amorphous HfO2 with 6.7 OH per nm², inhibitor layer of butylsilane (bound by SiH3(nBu) + H* → SiC4H11* + H2), 1.19 nm² cell, 0.8 molecules per nm²; r2SCAN+rVV10 (remark: one patch of a glass that a learned potential made; this layer may not form); mean interatomic distance of the Si-O bonds to the surface: 1.62 Å; mean charge of a molecule's largest adsorbed fragment from Bader analysis: 0.81 e; change in the surface-normal dipole moment per cell compared with the uninhibited surface, positive if its positive end is on the vacuum side: -0.15 e Å